Computed values

Compound; Space group; Functional; Remark; Highest zone-center phonon [cm⁻¹]
CsErS2; R-3m; r2SCAN+rVV10; without LO-TO splitting; 285
Y2Te4O11; C2/c; r2SCAN meta-GGA; without LO-TO splitting; 789
In2V2O7; Fd-3m; r2SCAN+U; "has imaginary modes; without LO-TO splitting"; 780
In(SeO4)F; C2/m; r2SCAN meta-GGA; "has imaginary modes; without LO-TO splitting"; 945
Rb3SiF7; P4/mbm; r2SCAN meta-GGA; without LO-TO splitting; 762
B13N2; C2/m; r2SCAN meta-GGA; without LO-TO splitting; 1295
YAg3Sc2S6; C2/m; r2SCAN meta-GGA; "has imaginary modes; without LO-TO splitting"; 346
PdIr2F9; P321; r2SCAN meta-GGA; without LO-TO splitting; 594
Ge7Si25; P1; r2SCAN meta-GGA; without LO-TO splitting; 506
Sr2GaNbO6; C2/m; r2SCAN meta-GGA; without LO-TO splitting; 835
ordered CuGaTe1.5Se0.5; C2; r2SCAN+rVV10; without LO-TO splitting; 227
Y5Ge3; P63/mcm; r2SCAN meta-GGA; without LO-TO splitting; 211